crystal, system, functional, remark, result
homogeneous gas-phase protolytic reaction between SiH(CH₃)₃ and CH₃OH producing SiH(CH₃)₂(OCH₃) and CH₄, -, PBE0-D3(BJ)//ωB97X-D3(BJ), -, reaction enthalpy at 298 K -98.7 kJ/mol
homogeneous gas reaction in which HfF₄ and SiH₂Cl₂ swap ligands to yield HfHF₃ and SiHCl₂F, -, PBE0-D3(BJ)//ωB97X-D3(BJ), not checked against measurements, reaction enthalpy at 298 K 73.5 kJ/mol
homogeneous gas reaction in which GaF₃ and AlH(CH₃)₂ swap ligands to yield GaHF₂ and Al(CH₃)₂F, -, CCSD(T)//ωB97X-D3(BJ), not checked against measurements, reaction enthalpy at 298 K -143.3 kJ/mol
the gas-phase reaction Zr(vinyl)(OMe)3 → ZrH(OMe)3 + C2H2, -, ωB97M-V//PBE0-D3(BJ), not checked against measurements, reaction enthalpy at 298 K 174.0 kJ/mol; Gibbs energy of reaction at 298 K and 1 bar 135 kJ/mol; Gibbs energy of reaction at 500 K and 1 bar 106 kJ/mol; Gibbs energy of reaction at 700 K and 1 bar 76 kJ/mol
gas-phase reaction Al(MeCp)(CH3)2 → Al(MeCp) + C2H6, -, RPBE//PBE0-D3(BJ), not checked against measurements, reaction enthalpy at 298 K 20.3 kJ/mol
gas-phase reaction Ru(EtCp)(dmpd) → Ru(cyclo[C(CH2)CHCHCHCH])(dmpd) + CH3, "dmpd: 2,4-dimethylpentadienyl", ωB97M(2)//PBE0-D3(BJ), not checked against measurements, reaction enthalpy at 298 K 345.1 kJ/mol
gas-phase reaction AlH3(NMe3) → AlH(NMe3) + H2, -, ωB97M-V//PBE0-D3(BJ), not checked against measurements, reaction enthalpy at 298 K 187.2 kJ/mol; Gibbs energy of reaction at 298 K and 1 bar 147 kJ/mol; Gibbs energy of reaction at 500 K and 1 bar 119 kJ/mol; Gibbs energy of reaction at 700 K and 1 bar 91 kJ/mol
addition MoO₂Cl₂(g) + SiH₂Cl₂(g) → MoO(SiH₂ClO)Cl₃(g), -, CCSD(T)//ωB97X-D3(BJ), not checked against measurements, reaction enthalpy at 298 K -6.0 kJ/mol
gas-phase protolysis WH2Cp2 + N2H4 → WH(NH2NH)Cp2 + H2, -, PBE0-D3(BJ)//ωB97X-D3(BJ), the same calculation in ωB97M-V missed its lab check on transition metals' reaction enthalpies, reaction enthalpy at 298 K 44.9 kJ/mol
the gas-phase silylation MoF6 + SiHCl3 → Mo(SiCl3)F5 + HF, -, CCSD(T)//ωB97X-D3(BJ), not checked against measurements, reaction enthalpy at 298 K 78.2 kJ/mol
gas-phase reaction HN(CH3)2 + Si(NH2)(OSiH3)3 → NH3 + Si(OSiH3)3(N(CH3)2), second reactant: a molecular model of an amino group on oxide; surface modeled: silicon oxynitride, PBE0-D3(BJ)//ωB97X-D3(BJ), not checked against measurements, reaction enthalpy at 298 K -4.4 kJ/mol
"WCl₅ + SiH₂Cl₂ → W(SiHCl₂)Cl₄ + HCl (silylation, gas phase)", -, PBE0-D3(BJ)//ωB97X-D3(BJ), not checked against measurements; strong spin-orbit coupling is left out, reaction enthalpy at 298 K 60.0 kJ/mol